Simulation summary

Compound; Space group; System; Theory; Remark; Result
a free-standing (001) film of 6 cation layers cut from antipolar orthorhombic (Pbca) ZrO2; -; indexed on a 10.1 × 5.3 × 5.1 Å cell, bare, doped with 1 Al for Zr and 1 interstitial H per 53 Å² cell, dopants in the middle layers; r2SCAN+rVV10; "not checked against measurements; includes a lasting rearrangement of the host"; "ECN_av(Al) 4.9; mean aluminum bond length ⟨d⟩ 1.857 Å; mean Bader charge qB of aluminum 2.51 e; nearest Al–H separation 2.37 Å; change in bond vectors far from the dopant atoms (mean) 0.05 Å"
an extra Ir atom in amorphous SiOCN with 11% H; -; charge -1, Fermi level at mid-gap, mean over cells' lowest sites; HSE06 on r2SCAN geometries; "not checked against measurements; the glass is a bond-switching model"; solution energy relative to a free Ir atom -3.46 eV
clean α-Al2O3(0001) surface; -; reaction AlCl3(THF)* + 3 H* (on O) → Al vacancy holding 3 H + AlCl3(THF)(g) at a top Al atom (originally bonded to 3 O), 1.37 nm^2 surface supercell; r2SCAN+rVV10; "not checked against measurements; a state may be metastable"; energy required for desorption of the etch product 2.63 eV
Si; Fd-3m; lead replacing silicon at the Shockley partial of 90° character, Burgers vector 1/6⟨112⟩, line along ⟨110⟩, glide plane (111), core structure: glide set, with the single-period reconstruction, one defect per 15.4 Å of line; r2SCAN meta-GGA; this method missed its lab check; "dislocation binding energy for a Fermi level 0.08 eV above the valence band maximum, positive if attractive 0.60 eV; dislocation binding energy for a Fermi level 0.59 eV above the valence band maximum, positive if attractive 0.60 eV"
(111)-oriented bixbyite-phase Y2O3 with HBr adsorbed on its previously bare surface at an areal density of 1.5 nm⁻²; -; 1.94 nm^2 surface supercell; r2SCAN+rVV10; -; "vacuum-referenced VBM of the slab's upper half -6.30 eV; LUMO energy of the top half of the slab with respect to the vacuum level -1.83 eV"
interstitial O near the interface of amorphous HfO2 on amorphous InGaZn4O7; -; 0.1 Å into the amorphous HfO2 from interface 2, bonded to 1 O at charge +2, bonded to 2 Hf + 1 In at charge -2, Fermi level at the VBM of amorphous InGaZn4O7, against O2 molecules; r2SCAN meta-GGA; "one site in one model; the defect moves or rebonds away from this site; its depth differs with its charge; not checked against measurements"; formation energy, charge state -1 1.92 eV
rutile SnO2; P42/mnm; N on O's site next to N on O's site, charge -1, spin 1/2, about Cs symmetry, nucleus: Sn with 5 O at 2.04 to 2.09 Å and 1 N at 2.10 Å, 2.1 Å from the atom with the most spin; DD-PBE0 on HSE06 geometries; the isotropic part lacks core polarization; "isotropic ¹¹⁹Sn hyperfine coupling constant A_iso 299 MHz; axial component b of the tin-119 hyperfine tensor (A∥ = A_iso + 2b) 9.09 MHz"
m-ZrO2; -; Cl replacing O, O site with 3 Zr ligands, mean bond length 2.09 Å, net spin moment 0 μB when the charge is +3 and 1 μB when it is +2, metastable geometry at charge +2; HSE06 + one-dimensional multiphonon theory; "it has rearranged away from the named sites; the same atoms are lower as another defect; one charge is never the lowest (negative U); one vibration describes it poorly; from an extrapolated curve; near or past the s-wave limit, so it only shows fast capture; such values missed their lab check badly, and real capture can be far faster"; "electron capture cross section by direct multiphonon emission at 300 K for the defect in charge state +3 2.6e-14 cm²; electron capture cross section by direct multiphonon emission at 150 K for the defect in charge state +3 2.3e-14 cm²; electron capture cross section by direct multiphonon emission at 450 K for the defect in charge state +3 3.3e-14 cm²; direct multiphonon electron capture coefficient at 300 K for the defect in charge state +3 1.7e-07 cm³/s; Eσ for electron capture near 300 K, initial charge state q = +3 0.01 eV"
otherwise adsorbate-free Ge(001)-(2×1); -; "reaction PHC(CH3)3* → PC(CH3)3* + H* (decomposition of an adsorbed fragment; the group's H moves to a surface Ge atom that is bonded to its site, and its P atom bonds to a surface Ge atom that is bonded to its site) at neighbouring atoms of two dimers in one row (Ge-PHC(CH3)3 and Ge-H), periodic surface cell, 2.56 nm²"; r2SCAN+rVV10; not checked against measurements; "energy of reaction 0.11 eV; reaction energy for forming the product at the most favourable site found -0.04 eV"
monoclinic HfO2; -; Sr replacing Hf adjacent to N replacing O, charge +2, spin 1/2, on the O site with 3 Hf at a mean 2.08 Å, about C1 symmetry, nucleus: Hf with 7 O at 2.05 to 2.25 Å and 1 N at 2.91 Å, 2.91 Å from the atom with the most spin; r2SCAN on HSE06 geometries; the isotropic part lacks core polarization; "¹⁷⁷Hf Fermi contact hyperfine interaction 22.1 MHz; dipolar ¹⁷⁷Hf hyperfine coupling constant T (A∥ = a_iso + 2T) 1.54 MHz"
an As dangling bond (backed by two Ga and one In) near the interface of Al2O3 on In0.5Ga0.5As(110); -; 1.0 Å into the In0.5Ga0.5As from interface 1, the upper (110) face of In0.5Ga0.5As against Al2O3, total charge 0, reaction: among the atoms of As• + HCl, a step that breaks As-Ga, Al-O, Al-O, Al-O, Al-Cl and O-H and forms As-Cl, Ga-O, Al-O, Al-H, O-Al, Al-O and Al-H; HSE06 hybrid DFT; "one path at one site in one model; a more direct path may be much lower; may include a change elsewhere in the stack; the reactants have a lower arrangement; not checked against measurements"; activation energy of the forward reaction 2.42 eV
amorphous In-Ga-Zn oxide (In:Ga:Zn = 3:1:1); -; O atom (bonded to 3 In and 1 Zn at 2.02 to 2.33 Å), defect-free, quenched sample 5; LAK on r2SCAN geometries; "such values missed their lab check; a learned potential made the glass"; ¹⁷O quadrupole coupling constant (C_Q) 4.42 MHz
GaAs; -; vacancy on the As sublattice adjacent to Si replacing As, charge -1, spin 1/2, about C1 symmetry, nucleus: As with 4 Ga at 2.44 to 2.48 Å, 2.48 Å from the atom with the most spin; HSE06 hybrid DFT; "this charge is never the stable one; the isotropic part lacks core polarization; in a test radical the isotropic part was over 25% off the all-electron value"; "⁷⁵As isotropic hyperfine coupling constant a_iso 119 MHz; ⁷⁵As anisotropic hyperfine constant b (A∥ = a + 2b) 17.9 MHz"
shorted capacitor of tetragonal (P4mm) BaTiO3 (001) on SrO-ended SrRuO3(001) and under TiN(001); -; 17 cation planes thick, ending in TiO2, cubic perovskite SrRuO3 and rock-salt TiN strained to fit the film, abrupt single-domain model, polarized away from the top interface, planes counted from the interface that the polarization points away from; r2SCAN+rVV10; "not checked against measurements; the top electrode is strained by up to 6.1%"; "N(EF) in cation plane 13 0.00088 per eV per cation; N(EF) in cation plane 14 3.1e-05 per eV per cation; N(EF) in cation plane 15 0.0036 per eV per cation; N(EF) in cation plane 16 0.0015 per eV per cation; N(EF) in cation plane 17 0.073 per eV per cation"
regular O site near the Si4O5N2/Si(001) interface; -; 0.6 Å into the Si from interface 2, total charge +1, reaction: H in a bond of the channel → H on the interface's O; r2SCAN + transition-state theory with a kT/h prefactor; "one path at one site in one model; an end point may not be fully relaxed; the reactants have a lower arrangement; not checked against measurements"; "log10(k_forward [s⁻¹]), ZPE included, at 125 °C -6.1; log10(k_forward [s⁻¹]), ZPE included, at 400 °C 1.9"
Al_i in amorphous GeSe2; -; Fermi level in the centre of the gap; DD-PBE0 on r2SCAN geometries; "not checked against measurements; a learned potential made the glass; the cell was lower at charge 0, which isn't counted; the guest binds to a flaw of the glass in some cells"; energetically favoured charge state 1 e
solid Re(C13H19)(CO)2 (C13H19 has SMILES C=CCCc1c(C)c(C)c(C)[c-]1C); -; P21/c molecular crystal with 4 formula units in the primitive unit cell; rev-vdW-DF2; "this method missed its lab check on differences between like compounds; this functional's sublimation energies depend on the pseudopotentials"; "electronic energy change on sublimation (no vibrational terms) 120.2 kJ mol⁻¹; Δ_subH at 298 K (approximated by static Δ_subE − 2RT) 115.3 kJ mol⁻¹; crystal dissociation energy into unrelaxed monomers 122.7 kJ mol⁻¹; single-molecule energy change on optimisation in vacuo from the solid-state geometry -2.4 kJ mol⁻¹"
the aqueous oxidation of the Si-Si bond of Si(SiH3)F2-SiH3 (a cluster model of silicon) by HO2⁻; -; 4 further explicit waters, etchant at 1 mol/L, multistep oxidation; LC-ωPBE-D3(BJ)/SMD//B3LYP-D4; "this method missed its lab check; the change with temperature is unreliable; a deeper minimum may come first, from which it would be higher"; log10 of the Eyring rate constant per bond (s⁻¹) at 80 °C and 1 M etchant 5.5
low quartz (SiO2); -; vacancy on the O sublattice adjacent to F replacing O, total spin moment of 0 μB in the +3 charge state and 1 μB in the +2 charge state, with a metastable structure in the +3 charge state; r2SCAN meta-GGA; "one charge is never the lowest (negative U); the pair isn't bound at some charges; an unsure charge correction; from an extrapolated curve; such values missed their lab check"; E_rel (q = +3, from the q = +2 geometry) 2.09 eV
adsorbed Si2H6 on Si-terminated NbSi2(10-12) carrying 9.1 pre-adsorbed Cl per nm²; -; cell cross-section 1.53 nm^2; r2SCAN+rVV10//rev-vdW-DF2; "the same calculation in rev-vdW-DF2 missed its lab check on clean surfaces; the surface itself rearranges; the layer rearranges into a lower form than its reference; an adsorbed state may be short-lived; it may split as it lands; the layer has a lower arrangement that the search missed; the search may have missed a lower arrangement of the layer; may include a further rebuilding of the surface; it binds differently on the clean surface"; weakening of adsorption relative to the clean surface (positive if weaker) 0.69 eV
Cl substituting for Al at the Σ3 (112)[1-10] symmetric tilt grain boundary in CsCl-type RhAl; -; substituting on the most compressed Al site, one solute atom per 0.87 nm²; r2SCAN meta-GGA; not checked against measurements; bulk-to-segregation-site energy difference for the solute, substitutional in bulk RhAl as reference (negative = exothermic segregation) 0.00 eV
fluorinated (-111)-oriented slab of monoclinic ZrO2 with 18.0 × 10¹⁴ fluorine atoms per cm²; -; "reaction Zr(OCH3)* + F* + Si(CH3)3(OCH3)(g) → Zr(OCH3)2* + SiF(CH3)3(g) at a top Zr atom (originally bonded to 6 F; already out on the surface, 6.4 Å from its lattice site), for a reconstructed variant of the surface, lateral cell area 1.33 nm²"; RPBE//r2SCAN+rVV10; "not checked against measurements; includes a rearrangement of the surface; the surface has many rebuilt forms, and lower ones may exist; the surface is metastable, as it has a lower form"; energy change on ligand uptake -0.05 eV
tetragonal SrTiO3; I4/mcm; Co replacing Ti, charge -2, spin 3/2, about Ci symmetry, nucleus: Ti with 6 O at 1.81 to 2.05 Å, 3.86 Å from the atom with the most spin, mean of 4 alike; HSE06 hybrid DFT; "hardly checked against measurements for such a metal; some of the distortion may be the host's own"; "A_iso(⁴⁷Ti) -1.15 MHz; ⁴⁷Ti anisotropic hyperfine coupling b (A∥ = a + 2b) -0.21 MHz"
gas-phase ligand exchange Rh(CH2CHCH2)3 + Al(N(CH3)2)3 → Rh(CH2CHCH2)2(N(CH3)2) + Al(CH2CHCH2)(N(CH3)2)2; -; -; transition-state theory with Eckart tunneling on PW6B95-D3(BJ)//ωB97X-D3(BJ); "not checked against measurements; in ωB97M-V at 300 °C it's limited by the products' separation, so only an upper bound"; "log₁₀ of the rate coefficient in cm³ molecule⁻¹ s⁻¹ at 100 °C in the high-pressure limit -28.9; log₁₀ of the rate coefficient in cm³ molecule⁻¹ s⁻¹ at 200 °C in the high-pressure limit -24.5; log₁₀ of the rate coefficient in cm³ molecule⁻¹ s⁻¹ at 300 °C in the high-pressure limit -21.6; log₁₀ of the rate coefficient in cm³ molecule⁻¹ s⁻¹ at 400 °C in the high-pressure limit -20.0"
Ta at the Mo(110)/bilayer graphene coincidence interface; -; solute coverage of one atom per 1.12 nm², surface unit cells matched 16:22, relative rotation 6.2°, -0.1% and -2.6% strain on graphene; r2SCAN+rVV10; "the same calculation in r2SCAN missed its lab check; an idealized interface, with no sites tried inside the graphene"; "Rice-Wang embrittlement energy per solute atom, signed negative for embrittlers and positive for cohesion enhancers, solute ending up on the Mo fracture surface 0.13 eV; W_sep(segregated) − W_sep(clean), solute on the Mo free surface 0.02 J/m2"
Mg+Ge co-substituted GaN in the zinc blende structure (cation site fractions: Mg 25%, Ge 25%); -; stress-free, Ga24Mg12Ge12N48 SQS supercell, one configuration; HSE06 on r2SCAN+rVV10 geometries; not checked against measurements; total energy relative to the wurtzite structure 28.1 meV per formula unit
AlN; -; Ni replacing Al, -1 charge state with 2 unpaired e⁻; r2SCAN + T-matrix; "not checked against measurements; the defect's scattering is probably a little low; a charged defect's resonance can depend on the cell's size; leaves out scattering by the defect's spin or reorientation"; minimum resonant phonon-scattering frequency, sharp or broad, from the phase shifts δ(ω) 3.7 THz
gas-phase dissociative ionization e⁻ + PCl2(NEt2) → PCl(NEt2)⁺ + Cl + 2 e⁻; -; -; CCSD(T)//ωB97X-D3(BJ); not checked against measurements; thermodynamic threshold energy at 0 K 9.85 eV
self-trapped holes (a peroxide at charge +2) in amorphous In-Zn oxide (In:Zn = 5:1); -; within a few Å of an O atom contributing to the VBM, initially fourfold coordinated by In (2.16, 2.16, 2.25, 2.49 Å); HISS; "a learned potential made the glass; not checked against measurements, and a related check on crystals missed; one site in one model"; "(2+/0) defect level below the bottom of the conduction band 1.54 eV; (2+/0) defect level above the top of the valence band 1.37 eV"
Y-doped antipolar orthorhombic Pbca HfO2 with 6.25% Y on the cation sites and 1.56% charge-compensating O vacancies on the O sites; -; epitaxially strained to the (001) plane of the polar phase at -2% biaxial strain, in its own lowest-energy orientation, single Hf30Y2O63 SQS; HSE06 on r2SCAN+rVV10 geometries; not checked against measurements; calculated energy band gap (counting any defect levels) 5.47 eV
amorphous gallium-zinc oxide (2:1 Ga:Zn); -; O atom (bonded to 2 Ga and 1 Zn at 1.83 to 1.97 Å), defect-free quenched configuration #8; r2SCAN with semicore states; "such values missed their lab check; a learned potential made the glass"; ¹⁷O quadrupole coupling constant (C_Q) 5.44 MHz
Al(CH2CHCH2)(CH3)(ads) → Al(CH2CHCH2)(ads) + CH3(ads) on NiAl(100) with Al termination; -; -; harmonic transition-state theory on optB88-vdW//rev-vdW-DF2; the same calculation in rev-vdW-DF2 missed its lab check on barriers; "200 °C forward rate constant, log10(k/s⁻¹) 7.1; 300 °C forward rate constant, log10(k/s⁻¹) 8.0; 400 °C forward rate constant, log10(k/s⁻¹) 8.6; log10 kb (s⁻¹ per site, unit coverages) at 300 °C 4.8"